Computed values

Compound & Space group & Case & Theory & Result \\
\hline
trigonal Nb₄TaZrN₆ & P3m1 & W(Nb) defect (site 4 of 4), 1 of 16 replaced & PBEsol & density of states within about 0.4 eV of the Fermi level 0.247 states/eV per atom \\
rhombohedral NiIrSi₄ & R3̄m & Zn(Si) defect (4-fold site), 1 of 16 replaced & r2SCAN & lattice constant a 3.907 Å; lattice constant c 19.33 Å; mean distance from the doped site to its 4 nearest neighbours 2.481 Å; change in volume per atom 0.295 % \\